r²SCAN+rVV10 predicts that Mg3SiTe [R-3m] has a shear modulus μ of 19 GPa and a Young's modulus of 47 GPa.
r²SCAN predicts that TiCuGe [I4/mmm] has a compression modulus of 147 GPa.
r²SCAN+rVV10 gives NaTlBi2Ti2O8 [P21] a net spin moment of 0.00 Bohr magnetons per atom.
HSE06 predicts that YMgBePN4 [I-4] has a calculated direct gap Eg^dir of 4.97 eV and a calculated band gap with SOC of 4.73 eV.
G0W0 with spin-orbit coupling gives LiAlGeSiN4 [Pc] a calculated band gap Eg of 5.72 eV.
r²SCAN predicts that Th4Fe4AlSi3 [P4mm] has a volume of 19.6 A^3/atom.
HSE06 predicts that Hg3(HF)2(OH)3F3 [P21] has a calculated band gap Eg of 3.28 eV.
r²SCAN predicts that Pd3AuB [Pm-3m] has a net spin moment of 0.00 Bohr magnetons per atom.
r²SCAN gives interstitial Cu in Ga2Al4CrV4SiO24 [P1] a binding energy Eb of one inserted Cu atom of 0.09 eV, a relaxation volume of one Cu interstitial of 4.9 Å^3 and a ΔM_tot of the cell on adding one Cu atom of 1 Bohr magnetons.
r²SCAN+U gives Sr4MgV3O13 [P-1] a volume of 15.0 A^3/atom.
r²SCAN predicts that a (102)-oriented SrNd2Co2ThO8 surface [P4/mmm] has a γ_surf of 1.05 J/m^2.
r²SCAN gives a (0001)-oriented ilmenite-type MgSnO3 surface a semilocal IP of 6.22 eV and an electron affinity (semilocal DFT) of 2.69 eV.
r²SCAN gives HfFe3Al2 [P-3m1] a site magnetic moment (max.) of 2.36 Bohr magnetons, a spontaneous magnetization of 0.00 T, a magnitude of the spin polarization at the Fermi level of 0.00 % and an energy gain of the FM state over the most stable alternative spin configuration of -29 meV per magnetic atom.
r²SCAN+U gives Ba2Cu(AsO4)2 [C2/m] a volume of 17.3 A^3/atom.
r²SCAN predicts that Mg6AgGa3 [P21/m] has a heat of formation of -0.13 eV atom⁻¹.
r²SCAN+rVV10 gives the (01-13) surface of CsTh2As2P [P3m1] a γ_surf of 0.73 J/m^2.
DD-RSH-CAM with spin-orbit coupling predicts that Hg2SbF6 [P-1] has an offset of the lowest direct gap above the band gap calculated with DD-RSH-CAM of 0.22 eV.
r²SCAN gives Ga5Pu3O12 [Ia-3d] a calculated band gap Eg of 0.44 eV.
r²SCAN gives a (100)-oriented AlSi2C2N surface [Cmc21] a γ_surf of 2.34 J/m^2.
r²SCAN+rVV10 predicts that Cs7SiAs7SeS14 [P1] has a heat of formation of -0.79 eV atom⁻¹.
r²SCAN gives a (111)-oriented Lu2PtGe6 surface [C2/m] a work function of 4.47 eV.
r²SCAN predicts that Ba2CuRuO6 [P63/mmc] has a site magnetic moment (max.) of 1.28 Bohr magnetons and a spontaneous magnetization of 0.00 T.
r²SCAN+rVV10 predicts that Mg2CoAl3O8 [R-3m] has a heat of formation of -2.97 eV atom⁻¹.
a learned potential, on slabs that it relaxed and DFT didn't gives Cr3B5 [P-62m] an average surface energy of the equilibrium crystal shape from slabs relaxed with a machine-learned potential rather than DFT of 2.43 J/m^2, an area fraction of the dominant facet family in the Wulff shape (MLIP-relaxed slabs, no DFT relaxation) of 99 %, an equilibrium crystal shape (ECS) flatness (slabs relaxed by ML potential, not DFT) of 1.13, an elongation of the Wulff construction from slabs optimized with a machine learning interatomic potential but not with DFT of 1 and an equilibrium morphology sphericity (slabs optimised by ML potential, not by DFT) of 0.88.